First-principles data

| compound | system | theory | shortest Sn-Ru distance [Å] | shortest Sn-Al distance [Å] | Bader charge of the Sn solute [e] | expansion normal to the boundary, relative to the clean one [Å] |
|---|---|---|---|---|---|---|
| tin on the Al sublattice at the Σ3 (112)[1-10] symmetric tilt grain boundary in RuAl with the CsCl structure | solute coverage of 4.59 nm⁻² | DFT (r2SCAN) | 2.57 | 3.06 | 0.59 | 0.19 |